AlCdSSb (space group R3m) was studied in G₀W₀@r2SCAN, where its calculated band gap by G0W0 to which the spectrum is moved equals 1.29 eV and its calculated band gap by G0W0 equals 1.29 eV.
Within G₀W₀@r2SCAN, Ag<sub>2</sub>SeSnTe<sub>2</sub> (space group Cmc2<sub>1</sub>) (gap: G0W0, wavelength: 248, thickness: 500) is found to have a calculated band gap by G0W0 to which the spectrum is moved of 0.37 eV.
Ga<sub>2</sub>MgN<sub>4</sub>Si (space group Pmn2<sub>1</sub>) was studied in G₀W₀@r2SCAN, where its calculated band gap by G0W0 to which the spectrum is moved equals 4.94 eV and its calculated band gap by G0W0 equals 4.94 eV.
Mg<sub>3</sub>Te<sub>4</sub>Zn (space group P-43m) was studied in G₀W₀@r2SCAN, where its calculated band gap by G0W0 to which the spectrum is moved equals 3.48 eV.